Computed values

When a vacuum-separated HfO<sub>2</sub> (011) slab containing 7 cation planes and constructed from the antipolar orthorhombic structure (space group Pbca) (indexed with a = 10.0 Å, b = 5.2 Å, c = 5.0 Å, no adsorbates) is calculated with r2SCAN+rVV10 (remark: not checked against measurements), the mean bond length of O bound to 2 cations (at the surface) is 2.00 Å, the mean Bader charge of O bound to 2 cations (at the surface) is -1.26 e, the mean bond length of O bound to 3 cations (at the surface) is 2.13 Å and the mean Bader charge of O bound to 3 cations (at the surface) is -1.32 e.
When a substrate-free Hf<sub>0.5</sub>Zr<sub>0.5</sub>O<sub>2</sub> film 5 cation layers thick, cut parallel to the (111) plane of the monoclinic P21/c crystal (Hf and Zr ordered in alternating planes, 4 × (O → NH) per face per 49 Å² surface cell) is calculated with r2SCAN+rVV10 (remark: not checked against measurements; sensitive to the arrangement of H), the mean bond length of O bound to 2 cations (at the face with the higher vacuum level) is 2.00 Å, the mean Bader charge of O bound to 2 cations (at the face with the higher vacuum level) is -1.29 e, the mean bond length of O bound to 3 cations (at the face with the higher vacuum level) is 2.13 Å, the mean Bader charge of O bound to 3 cations (at the face with the higher vacuum level) is -1.32 e, the mean bond length of O bound to 4 cations (at the face with the higher vacuum level) is 2.22 Å and the mean Bader charge of O bound to 4 cations (at the face with the higher vacuum level) is -1.34 e.
We ran r2SCAN+rVV10 on a freestanding (110)-oriented nonpolar Pbcn ZrO<sub>2</sub> thin film with a thickness of 3 cation layers (indexed with a = 5.0 Å, b = 5.6 Å, c = 5.2 Å, no adsorbates) (remark: not checked against measurements; the Pbcn crystal isn't quite a minimum; it may have no barrier to the lower form; only metastable) and found that its mean bond length of O bound to 2 cations (at the surface) is 2.00 Å, its mean Bader charge of O bound to 2 cations (at the surface) is -1.26 e, its mean bond length of O bound to 3 cations (at the surface) is 2.14 Å, its mean Bader charge of O bound to 3 cations (at the surface) is -1.32 e, its mean bond length of O bound to 4 cations (at the surface) is 2.22 Å and its mean Bader charge of O bound to 4 cations (at the surface) is -1.34 e.
We ran r2SCAN+rVV10 on a freestanding Ga<sub>2</sub>O<sub>3</sub> membrane with (001) faces and 6 cation layers, taken from the β polymorph (C2/m) (Miller indices referred to a 12.2 × 3.0 × 5.8 Å cell, under -2% biaxial strain, clean surfaces) (remark: not checked against measurements) and found that its mean bond length of O bound to 2 cations (at the surface) is 1.82 Å, its mean Bader charge of O bound to 2 cations (at the surface) is -1.19 e, its mean bond length of O bound to 3 cations (at the surface) is 1.92 Å and its mean Bader charge of O bound to 3 cations (at the surface) is -1.28 e.
We ran r2SCAN+rVV10 on a freestanding anatase (I41/amd) TiO<sub>2</sub> (100) slab with 6 cation layers (no adsorbates) (remark: not checked against measurements) and found that its mean bond length of O bound to 2 cations (at the surface) is 1.83 Å, its mean Bader charge of O bound to 2 cations (at the surface) is -1.03 e, its mean bond length of O bound to 3 cations (at the surface) is 1.99 Å and its mean Bader charge of O bound to 3 cations (at the surface) is -1.25 e.
We ran r2SCAN+rVV10 on an unsupported (100) slab of rutile SnO<sub>2</sub> (space group P42/mnm) containing 6 cation layers (-2% in-plane biaxial strain, unpassivated) (remark: not checked against measurements) and found that its mean bond length of O bound to 2 cations (at the surface) is 1.99 Å, its mean Bader charge of O bound to 2 cations (at the surface) is -1.16 e, its mean bond length of O bound to 3 cations (at the surface) is 2.09 Å and its mean Bader charge of O bound to 3 cations (at the surface) is -1.28 e.